Computed values

SevenNet-0 (machine-learned potential) gives Cd2Sn3O8 [C2/m] an enthalpy of formation of -1.50 eV/atom.
DFT-PBEsol gives Sr2Al3Sn [R-3m] an enthalpy of formation of -0.37 eV/atom.
MS2 predicts that LaGa₃Al₂ [P-3m1, trigonal] has an enthalpy of formation of -0.41 eV/atom.
DFT-HSE06 gives InGaBi₂ [I-42d, tetragonal] an enthalpy of formation of -0.05 eV/atom.